1. clean Ge(001)-2×1, reaction GeH4(g) → GeH3* + H* (dissociative adsorption; GeH3 goes to the Sn atom and H to the Ge atom) at the two atoms of one dimer (bare Ge and bare Sn), 2.56 nm² cell: r2SCAN+rVV10 ZPE correction to the adsorption energy of the unreacted adsorbed state 0.02 eV
2. 4H-SiC with SiO2 films on its polar faces (model 2), C atom (bonded to 4 Si at 1.81 to 1.99 Å; 1.8 Å from the defect's centre; 1.2 Å into the 4H-SiC from the interface at the Si face (0001) of 4H-SiC) at a Si dangling bond (backed by three C) (charge +1; 1.1 Å into the 4H-SiC from the interface at the Si face (0001) of 4H-SiC) in a stack: PBEsol ΔSCF on HSE06 geometries (remark: atoms' shifts narrowly missed their lab check; one small model of the interface) C 1s BE shift (reference: mean peak position inside defect-free 4H-SiC) 1.08 eV, initial-state contribution to the C 1s core-level shift relative to the mean line position inside defect-free 4H-SiC 1.06 eV, C 1s binding energy shift due to final-state effects, relative to the average inside the 4H-SiC with the defect absent 0.02 eV
3. bare (100) face of TiN, MoF6 adsorbed on a full inhibitor layer of butanal (bound by butanal → C4H7O* + ½ H2; 5.6 per nm²), less one molecule per cell,, 1.78 nm² cell: optB88-vdW//r2SCAN+rVV10 (remark: not checked against measurements) energy change on adsorption of the intact molecule (negative if bound) -3.26 eV
4. substitutional F on the O site in amorphous In-Zn-O (In:Zn = 1:1), at an O site originally bonded to In at 2.08 Å, In at 2.09 Å, In at 2.26 Å, In at 2.33 Å, Fermi level at the conduction band minimum, against ½F2 and ½O2: r2SCAN meta-GGA (remark: a learned potential made the glass; not checked against measurements; one site in one model) defect formation energy, q = +1 -1.84 eV
5. Al3Sc (#221), free-standing (100) slab, 3.06 nm thick,, 15 atomic layers, both faces Al-terminated, 300 K, current along [011]: PBEsol on rescaled r2SCAN geometries (remark: not checked against measurements) G_ball/W (ΔEF = -0.2 eV) 20.9 G₀/nm, G_ball/W (ΔEF = -0.1 eV) 20.6 G₀/nm, G_ball/W (ΔEF = +0.1 eV) 19.3 G₀/nm, G_ball/W (ΔEF = +0.2 eV) 19.3 G₀/nm
6. the gas-phase oxygen transfer Ir(C2H4)Cp + N2O → IrO(C2H4)Cp + N2: PBE0-D3(BJ)//ωB97X-D3(BJ) (remark: the same calculation in ωB97M-V missed its lab check on transition metals' reaction enthalpies) heat of reaction ΔH at 298 K -173.7 kJ mol⁻¹
7. gaseous RhCl(CO)3⁺, doublet, cation of: tricarbonylchlororhodium: ωB97X-D3(BJ) zero point energy (ZPE) 0.706 eV, lowest harmonic wavenumber ν̃_min 27 cm^-1, highest normal-mode frequency (harmonic) 2354 cm^-1
8. hcp Ru (10-13)[1-210] symmetric tilt grain boundary containing Cl, substituting for Ru 3.6 Å from the boundary plane, one solute atom per 0.67 nm²: r2SCAN meta-GGA (remark: this method missed its lab check) solute binding energy relative to a substitutional site in bulk Ru, negative if bound -0.13 eV
9. amorphous InGaZnO4, O atom (neighbours Ga at 1.86 Å (which has 3 O), Ga at 1.86 Å (4 O), In at 2.33 Å (5 O), Zn at 2.45 Å (5 O); 2.56 Å from the defect) at an O vacancy (charge +1; the missing O was bonded to 2 In and 1 Ga; nearest metals In at 1.7 Å, Ga at 1.9 Å, In at 2.3 Å, Ga at 3.7 Å and Ga at 3.7 Å): r2SCAN meta-GGA (remark: not checked against measurements; a learned potential made the glass; this form is never the stable one in HSE06) Fermi contact coupling A_iso of ¹⁷O -55.6 MHz, principal ¹⁷O HFCC (smallest in magnitude) -46.3 MHz, intermediate-magnitude ¹⁷O A-tensor principal component -46.5 MHz, ¹⁷O hyperfine tensor eigenvalue of greatest magnitude -73.8 MHz
10. Th3P4-type La3Te4, r2SCAN structure: r2SCAN + Boltzmann transport with a constant relaxation time (remark: this method missed its lab check on Hall coefficients for a constant mean free path; without dispersion, so weakly bound layers or chains may lie too far apart) ordinary Hall coefficient R0 in the weak-field limit at 295 K (negative for electron-like carriers) -15.9 ×10⁻¹⁰ m³/C
11. 4H-SiC (P63mc), Ru on C's site, on the 2a site with 4 Si neighbours at a mean 1.89 Å, in the growth that favours it most, with chemical potentials relative to the elements of -0.84 eV for Ru and -0.11 eV for C: r2SCAN with HSE06 band edges (remark: not converged with the cell's size; not checked against measurements) E_f(q = +2, EF = E_VBM) 4.33 eV, E_f(q = +1, EF = E_VBM) 4.95 eV, E_f(q = 0, EF = E_VBM) 5.91 eV, E_f(q = -1, EF = E_VBM) 8.85 eV, E_f(q = -2, EF = E_VBM) 11.89 eV, defect formation energy at mid-gap 5.91 eV
12. Zn/La co-doped SrTiO3 perovskite (1 Zn replacing Ti and 2 La replacing Sr per 4 f.u.), lowest arrangement found, stress-free, space group P1, pseudocubic axes a ≤ b ≤ c: PBEsol on r2SCAN+rVV10 geometries (remark: not checked against measurements) average Born effective charge of O along the a axis -2.96 e, average Born effective charge of O along the b axis -2.89 e, mean cc component of the Born effective charge tensor of O -2.85 e
13. dissociative ionization of gaseous ZrI4 into ZrI3 + I⁺ + 2 e⁻ by electron impact: PBE0-D3(BJ)//ωB97X-D3(BJ) (remark: not checked against measurements; includes a large, rough spin-orbit shift) thermochemical threshold Eth(0 K) 13.78 eV
14. gaseous SiH2(SH), name: dihydrido(sulfanyl)silicon: binary-encounter-Bethe (BEB) theory on Hartree-Fock orbitals with an ωB97M-V threshold (remark: not checked against measurements) maximum total EI cross section 8.32 Å², electron energy at the peak of the ionisation cross section 58 eV
15. methylated amorphous SiO2 with 2.8 Si-CH3/nm² and 1.4 OH/nm² (model of SiOCH), benzoic acid adsorbed, 1.45 nm² cell: transition-state theory on rev-vdW-DF2//r2SCAN+rVV10 (remark: not checked against measurements; one patch of a glass that a learned potential made; the slab may have a lower form) activation energy for molecular desorption from the Arrhenius equation at 250 °C 0.71 eV, log10 of the molecular desorption rate constant in s⁻¹ at 150 °C 9.6, log10 of the molecular desorption rate constant in s⁻¹ at 250 °C 11.2, log10 of the molecular desorption rate constant in s⁻¹ at 350 °C 12.3, log10 of the molecular desorption rate constant in s⁻¹ at 450 °C 13.1
16. HCN adsorbed on the Ir(111) surface precovered with 3.9 × 10^14 C atoms/cm², 1.03 nm² cell: r2SCAN+rVV10//rev-vdW-DF2 (remark: the same calculation in rev-vdW-DF2 missed its lab check on clean surfaces; the search may have missed a lower arrangement of the layer) chemisorption or physisorption energy (negative if bound) -1.19 eV, adsorption energy penalty vs. the clean surface (positive = weaker binding) 0.48 eV
17. HfZrO4 (#4), carbon replacing oxygen (CO), an ordered alloy, on the 2a site with 2 Zr + 2 Hf + 4 O neighbours at a mean 2.38 Å, in the growth that favours it most, with chemical potentials relative to the elements of 0 eV for C and -4.62 eV for O: r2SCAN with HSE06 band edges (remark: not checked against measurements) E_f(q = +4, EF = E_VBM) -6.75 eV, E_f(q = +3, EF = E_VBM) -4.08 eV, E_f(q = +2, EF = E_VBM) -1.21 eV, E_f(q = +1, EF = E_VBM) 1.49 eV, E_f(q = -1, EF = E_VBM) 7.36 eV, E_f(q = -2, EF = E_VBM) 10.32 eV
18. Sb–Cl bond cleavage on electron attachment to gas-phase SbCl giving Cl⁻ and neutral Sb: CCSD(T)//ωB97X-D3(BJ) (remark: not checked against measurements) thermochemical threshold Eth(0 K) -0.54 eV
19. c-Si, substitutional arsenic atom complexed with a carbon interstitial (As_{Si}–C_{i}), in its lowest form at each charge: HSE06 hybrid DFT lowest principal value of the elastic dipole tensor for q = +1, EF = E_VBM (positive = expansive) -4.0 eV, elastic dipole tensor, middle principal component, q = +1, EF at VBM, positive if the defect expands the lattice 5.7 eV, maximum principal elastic dipole, charge +1, EF − E_VBM = 0 (positive for expansion) 16.5 eV
20. a 7-layer stack of BN in Ab Bc Ca Ab Bc Ca Ab stacking, sites lettered from the bottom, anions in capitals: r2SCAN+rVV10 vertical distance between the adjacent surface atomic planes of layers 1 and 2, counted from the bottom 3.277 Å, vertical distance between the adjacent surface atomic planes of layers 2 and 3, counted from the bottom 3.263 Å, vertical distance between the adjacent surface atomic planes of layers 3 and 4, counted from the bottom 3.260 Å, vertical distance between the adjacent surface atomic planes of layers 4 and 5, counted from the bottom 3.260 Å, vertical distance between the adjacent surface atomic planes of layers 5 and 6, counted from the bottom 3.263 Å, vertical distance between the adjacent surface atomic planes of layers 6 and 7, counted from the bottom 3.277 Å
21. clean (010)-oriented NiSi surface (Pnma convention, b shorter than a and c), surface Ni atom (bonded to 4 Si, and to O of the adsorbate; 0.1 Å above the adsorbate-free surface's top heavy atom) beside intact adsorbed RuO4, coverage 0.89 per nm²: RPBE ΔSCF on r2SCAN+rVV10 geometries (remark: its lab check passed, but had no case like this; the thin slab distorts; the surface is metastable, as it has a lower form; partly dissociated, with a bond stretched by over 18%; at best metastable, as a reacted form is lower) ΔBE(Ni 2p3/2) vs. the substrate peak -0.40 eV
22. the gas-phase dissociation SnHCl3 → SnCl3 + H: B2GP-PLYP-D3(BJ)//ωB97X-D3(BJ) (remark: not checked against measurements) bond dissociation energy at 0 K 2.84 eV
23. B incorporated on the Si sublattice where Si-terminated CoSi2(111) meets Ta-terminated WC-type TaN(0001) in a coincidence lattice, one solute atom per 0.86 nm², matched at 7:12 surface cells, rotated by 10.9°, TaN strained by -2.2% and -2.2%: r2SCAN meta-GGA (remark: this method missed its lab check; an idealized interface, with no sites tried inside the TaN; the conductor would break within itself first) Rice-Wang change in work of separation per solute atom, solute on the TaN fracture surface (negative if embrittling) 1.69 eV, shift in the work of separation per unit interface area due to segregation, for cleavage leaving the solute on TaN 0.32 J/m^2
24. hydroxylated α-Al2O3(0001), with 15.3 bridging OH per nm², C atom (in CH3AlCl; bonded to 3 H and Al) of the adsorbed product of the step O-H* + AlMe2Cl → O-AlMeCl* + CH4, coverage 0.73 per nm²: r2SCAN+rVV10 (remark: the product may have lower forms) shortest C–H bond length 1.09 Å, length of the longest carbon–hydrogen bond 1.10 Å, C-Al bond distance 2.00 Å, height h above the top non-H atom of the adsorbate-free slab 2.6 Å
25. cleavage of hydrogen from surface-bound SiH3, with SiH2 and H both staying adsorbed, on NbSi2(10-12) terminated by silicon: rev-vdW-DF2 (remark: not checked against measurements) ΔE_rxn (species adsorbed separately) -0.40 eV
26. isolated Mo⁰–Cd⁰ atom pair, lowest electronic state found, classical scattering by the repulsive part of the potential, by centre-of-mass energy: scalar-relativistic CCSD(T) (remark: not checked against measurements) elastic momentum-transfer cross section Qm at 100 eV 5.14 Å², elastic momentum-transfer cross section Qm at 300 eV 3.20 Å², elastic momentum-transfer cross section Qm at 1000 eV 1.83 Å², elastic momentum-transfer cross section Qm at 3000 eV 0.996 Å²
27. gaseous NiBr, name: nickel monobromide: ωB97M-V//ωB97X-D3(BJ) (remark: not checked against measurements; the double hybrid and the other functionals disagree) electron affinity (vertical) 1.28 eV
28. isolated Ar⁰–Au⁰ atom pair, lowest electronic state found, relative to the separate atoms: scalar-relativistic r2SCAN (remark: not checked against measurements) potential energy of interaction with the atoms 2.2 Å apart 0.853 eV, potential energy of interaction with the atoms 2.4 Å apart 0.364 eV, potential energy of interaction with the atoms 2.6 Å apart 0.147 eV, potential energy of interaction with the atoms 2.8 Å apart 0.045 eV, potential energy of interaction with the atoms 3 Å apart -0.004 eV
29. reaction Mo(cyclo[C(CHCH3)CHCHCHCH])(EtCp)* → Mo(EtCp)* + cyclo[C(CHCH3)CHCHCHCH]* on Mo(110): rev-vdW-DF2 (remark: this method puts whole depositions too far uphill) ΔE_rxn (species adsorbed separately) -0.08 eV
30. (Mg, O)-codoped zb-Al0.75Sc0.25N (Mg on 4.17% of cation sites, O on 4.17% of anion sites), stress-free, one quasi-random Al34Sc12Mg2N46O2 cell: r2SCAN+rVV10 volume per cation 22.77 Å3
31. C_S in free-standing monolayer Janus 2H-WSSe: rev-vdW-DF2 (remark: not checked against measurements) formation energy when neutral (from graphite and α-S) 3.61 eV
32. O interstitial in amorphous In-Zn-O (In:Zn = 1:2): HISS (remark: a learned potential made the glass; not checked against measurements, and a related check on crystals missed) standard deviation of the (0/-2) charge transition level over sites 0.31 eV, RMS deviation of E(0/-2) − EV from its site average 0.28 eV